Calculated properties

orthorhombic YFeSi2 (No. 63), (061) slab / r2SCAN / surface energy σ: 1.20 J/m²
monoclinic Cs10Rb2TiPb5Sn3S4 (No. 11), (110) slab / r²SCAN+rVV10 / surface energy σ: 0.16 J/m²
orthorhombic Nb12MoSn3 (No. 47), (100) slab / r2SCAN / surface energy σ: 2.19 J/m²
tetragonal Cu3AlTe4 (No. 121), (100) slab / r²SCAN+rVV10 / surface energy σ: 0.55 J/m²
Ba2Si5N8 (Pmn21), (100) surface / r2SCAN / surface energy σ: 1.76 J/m²
YMn3B2 (P6/mmm), (11-21) surface / r2SCAN / surface energy σ: 2.03 J/m²
trigonal NbCr2C2 (No. 164), (01-13) slab / r2SCAN / surface energy σ: 1.93 J/m²
monoclinic SrCaAlAsO6 (No. 8), (010) slab / r2SCAN / surface energy σ: 1.49 J/m²
triclinic Ti6VO12 (No. 1), (111) slab / r2SCAN / surface energy σ: 0.96 J/m²
cubic Ti2Co3RhSn2 (No. 224), (211) slab / r2SCAN / surface energy σ: 2.07 J/m²
Nd2Fe3CoSi4 (C222), (131) surface / r2SCAN / surface energy σ: 1.46 J/m²
rhombohedral ScZr2NbFe8 (No. 160), (0001) slab / r²SCAN+rVV10 / surface energy σ: 2.57 J/m²
monoclinic TcNiSi2 (No. 4), (101) slab, no spin / r2SCAN / surface energy σ: 1.80 J/m²
MnGa (I41/amd), (001) surface / r2SCAN / surface energy σ: 1.25 J/m²
cubic V3Zn3C (No. 227), (100) slab / PBEsol / surface energy σ: 2.62 J/m²
Mg3(BO3)2 (Pnnm), (101) surface / r2SCAN / surface energy σ: 0.92 J/m²
HfZn3 (Imma), (110) surface / r2SCAN / surface energy σ: 1.56 J/m²
orthorhombic CaFeO(AsO4) (No. 19), (010) slab / r²SCAN+U / surface energy σ: 0.71 J/m²
cubic Cr3Ni2C (No. 213), (211) slab / r2SCAN / surface energy σ: 2.35 J/m²
hexagonal Pr3Lu3CrSbTe (No. 189), (21-30) slab / r2SCAN / surface energy σ: 0.93 J/m²
fluorite-type SrF2, (331) slab / r2SCAN / surface energy σ: 0.58 J/m²; vs expt.: SrF2 (fluorite, Fm-3m): surface energy 0.356 J/m² (controlled cleavage)
Nb4SiC2 (Cmcm), (001) surface / r2SCAN / surface energy σ: 2.47 J/m²
monoclinic Ni4AlSi3 (No. 6), (10-1) slab, no spin / r2SCAN / surface energy σ: 2.03 J/m²
CuAlW2N4 (Pnnm), (100) surface / r2SCAN / surface energy σ: 2.40 J/m²